ScInAl4N6 (Cm), Cd substituting for Al (site 2 of 2), 8.33% Cd by DFT (LDA) -> net μ_spin per cell 0.999 μB, largest local magnetic moment (spin contribution) 0.336 μB
SrB4S7 (Pmn2_1), K-for-Sr substitution, 1 in 4 by DFT-PBEsol -> cell parameter a 13.09 Å, lattice parameter b 5.471 Å, c-axis length 5.259 Å, avg. dopant–NN distance (12 neighbors) 3.271 Å, change in average atomic volume 0.361 %
hexagonal LaCl3 (P63/m), (0001) surface, 8.7 Å film by HSE06@PBE -> IP 8.07 eV
Ga3AlAs4 (P3m1), (11-20) facet, 10.0 Å film by DFT-PBE -> calculated bandgap 1.26 eV; vs observed: Ga0.75Al0.25As (alloy, F-43m): band gap = 1.81 eV (film, 300 K, direct, reflectivity)
Pd4SeS7 (R3) by DFT-PBE (remark: doubtful: the average over energy may be far from the value at the Fermi level itself, and can even change the other way) -> density of states within about 0.4 eV of the Fermi energy 0.564 states/eV per atom
V2NbN3 (P-6m2), neutral Nb vacancy, 24-atom cell by DFT (LDA) -> density of states within about 0.4 eV of the Fermi energy 0.363 states/eV per atom, net μ_spin per cell 0.004 μB, largest local magnetic moment (spin contribution) 0.000 μB
SnSi3C4 (P-43m) by DFT (LDA) -> crystallographic density Dx 4.570 g cm⁻³, mean NN distance 1.929 Å, cell parameter a 4.501 Å, mean bond length at the Si site for 4-fold coordination 1.906 Å, mean bond length at the Sn site for 4-fold coordination 2.092 Å
In4P3Sb (P-43m) by PET-MAD-S 1.6 (machine-learned potential) -> formation energy -0.29 eV atom⁻¹